monoclinic In6AlGaP8 in Pm; GFN1-xTB (tight binding); volume: 25.2 Å³/atom
orthorhombic HfZrO4 in Cmmm, (010)-oriented surface, 13.8 Å film; PBE; ionization energy: 7.32 eV